First-principles data

BaSrSi (100) surface in Pnma, No. 62, film thickness 12.6 Å by HISS+SOC (remark: doubtful: it includes the strain energy of another functional's geometry) => surface energy γ 0.5 J/m2
In8Al (100) surface in I4/mmm, No. 139, film thickness 20.3 Å by r²SCAN+D4+SOC (remark: doubtful: it includes the strain energy of another functional's geometry) => surface energy γ 0.5 J/m2
Pd3S (100) surface in Cmcm, No. 63, film thickness 11.0 Å by DFT-r2SCAN => surface energy γ 1.4 J/m2
V6WO12 (11-20) surface in R-3, No. 148, film thickness 8.9 Å by PET-OMat-S (machine-learned potential) => surface energy γ 0.9 J/m2
Hf2TaNbGe2 (001) surface in Immm, No. 71, film thickness 14.7 Å by DFT-PBEsol => surface energy γ 2.0 J/m2
Rb2LiTiCl6 (10-10) surface in P-3m1, No. 164, film thickness 12.1 Å by DFT-r2SCAN => surface energy γ 0.1 J/m2
SrCu2Sn (11-20) surface in R-3m, No. 166, film thickness 4.4 Å by PET-MAD-S 1.6 (machine-learned potential) => surface energy γ 0.9 J/m2
Ca6Zn5Ga (010) surface in Cmmm, No. 65, film thickness 22.9 Å by PET-OMat-S (machine-learned potential) => surface energy γ 0.5 J/m2